Simulation summary

At the r2SCAN level, Tl₂LiMnH₆ [P-3m1] shows a lattice parameter along the a axis of 5.471 Å, a c lattice constant of 4.971 Å, a mass density of 6.142 g/cc, a mean distance to the closest neighbouring atom of 1.906 Å and an average nearest-neighbor distance around Tl (CN = 9) of 2.787 Å. At the r2SCAN level, a Pb-on-Mg substitution (12-fold site) in Mg₉LaGa₃ [P-1] (1 in 18) shows a lattice parameter along the a axis of 5.697 Å, a b lattice parameter of 7.610 Å, a c lattice constant of 7.648 Å, an average distance from the dopant site to its 12 nearest neighbors of 3.194 Å and a relative change in mean atomic volume of 1.639 %. According to HSE06, Cs4CrSe4 [I-42m] has a lattice parameter along the a axis of 7.268 Å, a c lattice constant of 14.20 Å, a mass density of 3.983 g/cc, a mean distance to the closest neighbouring atom of 2.906 Å and a mean Se NN distance of 2.339 Å. At the r2SCAN level, Te substituting for In in delafossite CuInO2 [R-3m] (1 in 7) shows a lattice parameter along the a axis of 3.355 Å, a c lattice constant of 17.45 Å, an average distance from the dopant site to its 6 nearest neighbors of 2.211 Å and a relative change in mean atomic volume of 3.030 %. According to r2SCAN, Zr₃Ir₂RhAl₃ [P-62m] has a lattice parameter along the a axis of 7.068 Å, a c lattice constant of 3.593 Å, a mass density of 8.995 g/cc, a mean distance to the closest neighbouring atom of 2.652 Å and a shortest interatomic distance d_min of 2.530 Å. At the rev-vdW-DF2 level, a P-on-Se substitution in In₂SeS [P-6m2] (25% P) shows a lattice parameter along the a axis of 3.977 Å, a c lattice constant of 16.37 Å, an average distance from the dopant site to its 3 nearest neighbors of 2.529 Å and a relative change in mean atomic volume of -1.236 %. At the HSE06 level, an Al-on-In substitution in In₄GaP₅ [I-4] (6.25% Al) shows a lattice parameter along the a axis of 9.150 Å, a c lattice constant of 5.793 Å, an average distance from the dopant site to its 4 nearest neighbors of 2.398 Å and a relative change in mean atomic volume of -1.151 %. According to r2SCAN, MgGa2HfO6 [R3] has a lattice parameter along the a axis of 5.130 Å and a c lattice constant of 13.78 Å.